crystal  symmetry  functional  specific surface energy [J m-2]
(310) NaLaNb4O12 surface  I4/mmm  r2SCAN+rVV10  1.24